Calculated properties

Calculations on Cu₂NiSiO₅ (space group C2/m) with r2SCAN+U yield a mean electron mass of 2.33 electron masses. With r²SCAN, we obtain for BaPbHf₂O₆ (space group Imm2) a mean electron mass of 0.45 electron masses.